r2SCAN gives intermetallic RhAg8 in I4/mmm an average volume of rhodium atoms by Bader partitioning of 17.6 Å^3 and an average volume of silver atoms by Bader partitioning of 16.7 Å^3.
r2SCAN gives intermetallic Zr4Ag3 in I4/mmm a Fermi-level density of states of 0.49 per eV per atom.
r2SCAN gives intermetallic ScMg4Ag in P4/mmm a ΔE_f of -0.09 eV/atom.
r²SCAN shifted to the HSE06 gap with spin–orbit coupling predicts that BaSr2PbF8 (barium strontium lead fluoride) in I4/mmm has a zero-frequency electronic refractive index of 1.58, a high-frequency dielectric constant of 2.49, a n at 589 nm of 1.59, a birefringence Δn at long wavelengths of 0.003, a birefringence at a wavelength of 589 nm of 0.003 and a ν_d of 53.
r2SCAN predicts that Ti2MoGa3 in Cmmm has a N_3d(E_F) of Ti in states/(eV·Ti atom) of 0.57, a N_4d(E_F) of Mo in states/(eV·Mo atom) of 0.43, a N_4s(E_F) of Ga in states/(eV·Ga atom) of 0.007 and a N_4p(E_F) of Ga in states/(eV·Ga atom) of 0.077.
r2SCAN gives PdPaPN in P4/nmm a ρλ along the worst axis of 61.9 ×10⁻¹⁶ Ω m².
r2SCAN gives VFe2B4 (vanadium iron boride) in Immm an average volume of vanadium atoms by Bader partitioning of 7.8 Å^3, an average volume of iron atoms by Bader partitioning of 9.1 Å^3 and an average volume of boron atoms by Bader partitioning of 7.5 Å^3.
r²SCAN+rVV10 predicts that Tl2Np2TiSe6 (thallium neptunium titanium selenide) in C2/m has an electronic density of states N(E_F) with SO coupling of 0.14 per eV per atom.
r2SCAN gives intermetallic PtAg3 in P-6m2 a ratio of absorption cross-section to particle volume for a small sphere suspended in water at wavelengths of 400 to 700 nm of 29 μm²/μm³ and a ratio of absorption cross-section to particle volume for a small sphere suspended in water at wavelengths of 700 to 1350 nm of 2.5 μm²/μm³.
r²SCAN+U gives MnGaMoO6 (manganese gallium molybdenum oxide) in P4_2nm an elastic stiffness C11 of 305 GPa, an elastic stiffness C12 of 194 GPa, an elastic stiffness C13 of 165 GPa, an elastic stiffness C33 of 473 GPa, an elastic stiffness C44 of 131 GPa and an elastic stiffness C66 of 215 GPa.
r2SCAN gives CrRhPt4 in Fddd an average volume per atom of 14.7 Å³/atom.
r2SCAN gives Sc2Pd3Sn2 in R3m a mean interband ε″ (800–2500 nm) of 19.